{"compound": "SrMg2N2", "space_group": "P-3m1", "system": "+0.75% uniaxial strain along [1-100]", "method": "HSE06 hybrid DFT", "calculated energy gap [eV]": 2.85}
{"compound": "Ru4PtAl5", "space_group": "P4/mmm", "system": "on the lattice of Co4PtAl5", "method": "HSE06 hybrid DFT", "calculated energy gap [eV]": 0.00}
{"compound": "Cs2LiInF6", "space_group": "P-3m1", "method": "HSE06 hybrid DFT", "calculated energy gap [eV]": 7.73}
{"compound": "Na7NbO6", "space_group": "R3", "method": "GW (G₀W₀@r2SCAN)", "calculated energy gap [eV]": 4.82}
{"compound": "CaAg2SiS3Se", "space_group": "P1", "method": "optPBE-vdW", "calculated energy gap [eV]": 0.54}
{"compound": "Ag4Sn", "space_group": "I4/m", "method": "WC", "calculated energy gap [eV]": 0.00}
{"compound": "SrCaCo4Ge4", "space_group": "Cmmm", "method": "HSE06 hybrid DFT", "calculated energy gap [eV]": 0.00}
{"compound": "Mg2ScWSO5", "space_group": "P1", "method": "DFT (PBEsol)", "calculated energy gap [eV]": 0.00}
{"compound": "Cd6Hg2Se5Te3", "space_group": "P3m1", "method": "MGGAC", "calculated energy gap [eV]": 0.62}
{"compound": "AgF (silver fluoride)", "space_group": "P6_3/mmc", "method": "HISS", "remark": "doubtful: it relaxed to a cell whose proportions differ from the given one's by over 8%", "calculated energy gap [eV]": 2.45, "expt.": "AgF (Fm-3m): band gap 2.8 eV"}
{"compound": "WZrC2", "space_group": "P-6", "system": "on the lattice of WTiC2", "method": "HSE03", "calculated energy gap [eV]": 0.00}
{"compound": "LuSbS4", "space_group": "C2/c", "method": "BEEF-vdW", "remark": "doubtful: the gap is so narrow that the bands may be crossed or inverted", "calculated energy gap [eV]": 0.08}
{"compound": "PdV2O6", "space_group": "C2/m", "method": "optB86b-vdW", "calculated energy gap [eV]": 1.36}
{"compound": "Cd2AuAg", "space_group": "Fm-3m", "method": "HSE06 hybrid DFT", "calculated energy gap [eV]": 0.00}
{"compound": "Ga2AlTe3", "space_group": "C2/m", "system": "-1.2% uniaxial strain along [010]", "method": "r2SCAN+D3(BJ)+SOC", "calculated energy gap [eV]": 1.59}
{"compound": "Sc3Cu2Al", "space_group": "P4/mmm", "system": "on the lattice of Ti3Cu2Al", "method": "DFT-LDA", "calculated energy gap [eV]": 0.00}
{"compound": "Mg4PdSn", "space_group": "I422", "method": "HSE12s+SOC", "calculated energy gap [eV]": 0.00}
{"compound": "MgBeSn2As4", "space_group": "I-4", "method": "r2SCAN meta-GGA", "calculated energy gap [eV]": 0.91}
{"compound": "RbSrTlCl6", "space_group": "P312", "method": "r2SCAN meta-GGA", "calculated energy gap [eV]": 2.99}
{"compound": "MgHg2S3", "space_group": "Cmc2_1", "method": "evGW@r2SCAN", "calculated energy gap [eV]": 1.95}
{"compound": "ZrSn3O8", "space_group": "Cm", "method": "optPBE-vdW", "calculated energy gap [eV]": 1.73}
{"compound": "Y2Ir2Zn", "space_group": "Immm", "method": "TPSS", "calculated energy gap [eV]": 0.00}
{"compound": "YTi2N3", "space_group": "P-3m1", "method": "r2SCAN meta-GGA", "calculated energy gap [eV]": 0.00}
{"compound": "Cs2H2STe", "space_group": "Pm", "method": "r2SCAN meta-GGA", "calculated energy gap [eV]": 3.13}